First-principles data

Cu3Al2 (R-3m), (01-15) surface | r2SCAN | WF: 4.7 eV
TiNb₅C₄(11-1) surface (C2/m) | r2SCAN | WF: 3.3 eV